DFT results

Q: What does DFT (r2SCAN) give for a substitutional Ga impurity at the Hg site (GaHg) in zinc-blende mercury sulfide (1 in 27)?
A: The ΔE_sub is -1.10 eV.

Q: What does DFT (r2SCAN) give for Al2CuFePt2Ti2 (P-4m2, No. 115)?
A: The a-axis lattice constant is 4.299 angstrom and the lattice constant c is 6.121 angstrom.